Computed values

r2SCAN+SOC gives holes in KBO<sub>2</sub> in R-3c a Seebeck coefficient at 300 K (doping 1e+18 per cm³) of 655 μV/K, a Seebeck coefficient at 300 K (doping 1e+19 per cm³) of 457 μV/K, a Seebeck coefficient at 300 K (doping 1e+20 per cm³) of 263 μV/K and a Seebeck coefficient at 300 K (doping 1e+21 per cm³) of 94 μV/K.

r2SCAN+U gives CoRhAsO<sub>6</sub> in P-31c a mean phonon frequency of 405 cm-1, a Debye temperature of the mean phonon frequency of 776 K, a widest phonon gap of 46 cm-1, a zero point energy of 75.3 meV/atom and an isochoric specific heat at 298 K of 0.486 J/(g K).

r2SCAN+SOC gives holes in pyrochlore Y2Ti2O7 in Fd-3m a highest power factor over relaxation time (300 K) of 37 ×10¹⁰ W/(m K² s), a highest power factor over relaxation time (600 K) of 56 ×10¹⁰ W/(m K² s) and a highest power factor over relaxation time (900 K) of 55 ×10¹⁰ W/(m K² s).

r²SCAN gives CdZn3Te4 in P-43m a powder d of 48.2 pm/V, a largest d with pump and harmonic polarised alike of 65.8 pm/V, a refractive index of 2.789 and a Miller ratio of 0.155 pm/V.

r²SCAN gives YScO<sub>3</sub> (yttrium scandium oxide) in Imma an energy above hull of 83 meV/atom, a cohesive energy of 7.12 eV/atom and a density of 4.83 g/cm³. When YScO3 (perovskite, Pnma) is measured, the density is 4.931 g/cm³ (from unit-cell volume).

r2SCAN+rVV10 predicts that HfSnS<sub>4</sub> (hafnium tin sulfide) in P2/m (at T = 300 K) has a median free path (heat carriers) of 51 nm, a median speed (heat carriers) of 2.7 km/s and a median lifetime (heat carriers) of 22 ps.

HSE06+SOC gives electrons in Rb3PdH5 in P4/mbm a Seebeck coefficient at 900 K (doping 1e+18 per cm³) of -770 μV/K, a Seebeck coefficient at 900 K (doping 1e+19 per cm³) of -571 μV/K, a Seebeck coefficient at 900 K (doping 1e+20 per cm³) of -373 μV/K and a Seebeck coefficient at 900 K (doping 1e+21 per cm³) of -178 μV/K.

r2SCAN+U gives DyMnO3 in Pnma a mean on site force constant (Dy) of 220 N/m, a mean on site force constant (Mn) of 336 N/m and a mean on site force constant (O) of 182 N/m.

r2SCAN+U gives MgCoF4 in I41md an energy of formation of -3.10 eV per atom.

HSE gives AgPSe<sub>3</sub>F<sub>6</sub> in C2/m an electronic permittivity of 3.35, a refractive index of 1.83, a birefringence of 0.181, a reflectance below the gap of 0.086 and an electronic polarisability of 18.6 Å³ per formula unit.

r²SCAN predicts that AlSiP in P3m1 has a rms displacement at 298 K (Al, c) of 0.082 Å, a rms displacement at 298 K (Al, perpendicular to c) of 0.085 Å, a rms displacement at 298 K (Si, c) of 0.079 Å, a rms displacement at 298 K (Si, perpendicular to c) of 0.078 Å, a rms displacement at 298 K (P, c) of 0.079 Å and a rms displacement at 298 K (P, perpendicular to c) of 0.080 Å.

r2SCAN+U+rVV10 and HSE06 gives ungemachite (K<sub>3</sub>Na<sub>8</sub>Fe(NO<sub>3</sub>)<sub>2</sub>(SO<sub>4</sub>)<sub>6</sub>·6H<sub>2</sub>O) an electronic permittivity of 2.20, an ionic permittivity of 2.87, a refractive index of 1.48, a birefringence of 0.049, a reflectance below the gap of 0.038 and an electronic polarisability of 56.4 Å³ per formula unit. Experimentally, K3Na8Fe(NO3)2(SO4)6·6H2O (R-3) has a refractive index of 1.449 (ungemachite, at 589 nm, along c).